| Crystal | Symmetry | Case | Method | Remark | Result |
|---|---|---|---|---|---|
| (100) HfF4 surface | - | ligand transfer F* + Ga(CH3)3 → CH3* + GaF(CH3)2, which hands CH3 to a top Hf atom (originally bonded to 6 F), 1.52 nm² surface cell | ωB97M-V//r²SCAN+rVV10 | r2SCAN+rVV10 missed its lab check on barriers; a lower path may exist | activation barrier (from the adsorbed state) 0.10 eV; transition-state energy (relative to the separated reactants) -0.92 eV; reverse barrier (from the adsorbed products) 0.21 eV |
| unsupported w-ZnO(0001) film (P6_3mc, 7 cation layers) | - | 2×2 slab, 2 OH⁻ on the positive face and 2 H⁺ on the negative face, 1 Mg on the Zn sublattice per 36 Å² cell, in the outermost cation layer next to the OH⁻-covered face | r²SCAN+rVV10 | this method missed its lab check | segregation energy from the film's middle (negative if favorable) -0.282 eV per Mg |
| Si | Fd-3m | interstitial Cl at the 90° Shockley partial, Burgers vector 1/6⟨112⟩, line along ⟨110⟩, glide plane (111), core structure: glide set, with the single-period reconstruction, one defect per 15.4 Å of line | r²SCAN | this method missed its lab check; the clean core has a lower form, which was corrected for | binding energy to the dislocation (positive if they attract, charge +1) 1.55 eV; binding energy to the dislocation (positive if they attract, charge 0) 1.71 eV |
| W_5 cluster on the clean m-ZrO2(-111) surface | - | lowest-energy structure found, unreacted with the surface | GGA-PBEsol | the same calculation in r2SCAN+rVV10 missed its lab check; rests on an intact structure that is metastable against reacting with the surface | binding energy per atom against isolated adatoms (positive if bound) 2.84 eV; energy to detach one atom as an isolated adatom 3.92 eV; energy per atom relative to the bulk metal 2.91 eV; binding energy per atom against free atoms (positive if bound) 6.23 eV; energy to split into adsorbed clusters of 3 and 2 atoms 4.79 eV |
| amorphous InGaZnO_x (In/Ga/Zn molar ratio 1/3/6) | - | O atom (neighbours Ga at 1.81 Å (which has 4 O), Zn at 1.89 Å (4 O), Zn at 1.93 Å (3 O); 3.2 Å from the defect) at an O vacancy holding one H (charge -1; as H on metal; the missing O was bonded to 1 Ga and 3 Zn; nearest metals Zn at 1.7 Å, Ga at 1.8 Å, Zn at 2.1 Å, Zn at 2.1 Å and Ga at 3.4 Å) | HSE06 on r²SCAN geometries | such values missed their lab check; a learned potential made the glass; it may ionize in a larger cell; metals trap two of the electrons, and in HSE06 such forms are almost never as stable as charge +1 | quadrupole coupling C_Q of ¹⁷O 5.39 MHz; field-gradient asymmetry η 0.76 |
| ordered Hf0.5Zr0.5O2 | Pc | La-Sc pair (La_Zr–Sc_Hf), polar orthorhombic phase, Hf and Zr in alternate (001) planes, charge -1, spin 1/2, about C1 symmetry, nucleus: Sc with 7 O at 2.03 to 2.40 Å, part of the defect, 2.09 Å from the atom with the most spin | r²SCAN on HSE06 geometries | transition-metal guests' couplings missed their lab check; this charge is never the stable one | isotropic ⁴⁵Sc hyperfine coupling a -15.2 MHz; axial ⁴⁵Sc hyperfine coupling b (A∥ = a + 2b) 0.97 MHz |
| zircon (ZrSiO4) | - | vacancy-vacancy pair (V_O–V_Si), charge -1, spin 1/2, about C1 symmetry, nucleus: Zr with 8 O at 2.00 to 2.40 Å, 2.15 Å from the atom with the most spin | PBEsol on HSE06 geometries | this charge is never the stable one | quadrupole coupling eQVzz/h of ⁹¹Zr 13.3 MHz; net spin on the atom (in its Voronoi cell) -0.007 electrons |
| initially bare InP(110), after adsorbing 5.4 Br per nm² | - | 1.47 nm² cell | rev-vdW-DF2//r²SCAN+rVV10 | a rebuilt layer, which a real surface needn't reach; r2SCAN+rVV10 missed its lab check on level shifts | shift of the vacuum level from the unmodified surface (against the potential deep in the slab) 1.20 eV |
| Co(CH2CHCH2)(CO)3(ads) → Co(CH2CHCH2)(CO)2(ads) + CO(ads) on Co(0001) | - | - | rev-vdW-DF2 | this method missed its lab check; it probably has a faster way to split; the saddle is mainly another motion than the bond's breaking | energy of the transition state relative to the gas-phase reactant -2.49 eV |
| Rh(CH2CHCH2) adsorbed on Al/Rh-terminated RhAl(110) precovered with 11.9 Al per nm² | - | 1.01 nm² cell | rev-vdW-DF2 | - | net Bader charge on the adsorbate -2.22 e; work function change on adsorption -0.51 eV; highest harmonic wavenumber of the adsorbate 3103 cm-1 |
| C occupying a lattice site of Si with additional H near the interface between a film of Si4O5N2 and its Si(001) substrate | - | Si side of interface 1, d = 3.5 Å | HSE | one site in one model; not checked against measurements | binding energy (positive if bound) relative to a free H atom (charge 0 before and after) 2.21 eV; binding energy (positive if bound) relative to a free H atom (Fermi level at the VBM of Si) 2.45 eV; binding energy (positive if bound) relative to a free H atom (Fermi level at mid-gap of Si) 2.21 eV; binding energy (positive if bound) relative to a free H atom (Fermi level at the CBM of Si) 2.25 eV |
| amorphous InGaZnO_x (In/Ga/Zn molar ratio 10/1/1) | - | 6 Ga atoms, pristine, quenched model 7 | r²SCAN | not checked against measurements; a learned potential made the glass | standard deviation over atoms of the initial-state Ga 1s shift 0.23 eV; lowest initial-state Ga 1s binding-energy shift (relative to their mean) -0.38 eV; highest initial-state Ga 1s binding-energy shift (relative to their mean) 0.38 eV |